Calculated properties

crystal, case, method, remark, C_Q(²H) [MHz], asymmetry parameter η of the electric field gradient tensor
reduced-density amorphous InGaZnO4 (ρ = 5.24 g cm⁻³), "H atom (of a hydroxyl; nearest O at 0.974 and 1.96 Å; its O has Ga at 2.00 Å (which has 5 O), In at 2.16 Å (5 O)) at interstitial H (charge -1; as a hydroxyl; nearest metals Ga at 2.5 Å, Ga at 2.7 Å, In at 2.7 Å, Ga at 3.3 Å and Zn at 3.3 Å)", HSE06 on r²SCAN geometries, "such values missed their lab check, which had only other elements; a learned potential made the glass; metals trap two of the electrons, and in HSE06 such forms are almost never as stable as charge +1; includes a lasting rearrangement of the glass", 0.266, 0.06